Simulation summary

We ran r²SCAN ΔSCF on r²SCAN+rVV10 geometries on a Si atom (bonded to 2 H and 2 N, and to Si of the surface) of intact adsorbed SiH2(NMe2)2 on bare Si(100) slab with p(2×2) dimer buckling (areal coverage of 0.85 per square nanometer) (remark: its lab check passed, but had no case like this; partly dissociated, with a bond stretched by over 18%) and found that its core-level Si 2p3/2 binding energy (from the vacuum level of the adsorbate-free surface, calibrated to one measured line) is 105.59 eV, its core-level Si 2p3/2 binding-energy shift (relative to the substrate's own line) is 1.34 eV, its initial-state part of the Si 2p3/2 shift (relative to the substrate's own line) is 0.81 eV and its final-state (screening) part of the Si 2p3/2 shift (relative to the substrate's own line) is 0.53 eV. We ran HSE06 ΔSCF on r²SCAN+rVV10 geometries on a Si atom (in Cl4H2NSi2; bonded to N, Cl and Si, and to O of the surface) of the adsorbed product of the step O-Si(SiCl3)Cl2* + NH3 → O-Si(SiCl3)Cl(NH2)* + HCl (earlier: Si2Cl6 binds at O-H and loses Cl as HCl; SiCl3 = trichlorosilyl) on hydroxylated α-cristobalite SiO2(101) (single silanols, 4.9 OH/nm²) (areal coverage of 0.61 per square nanometer) (remark: its lab check passed, but had no case like this; the product may have lower forms) and found that its core-level Si 2p3/2 binding energy (from the vacuum level of the adsorbate-free surface, calibrated to one measured line) is 108.26 eV and its core-level Si 2p3/2 binding-energy shift (relative to the substrate's own line) is -0.43 eV.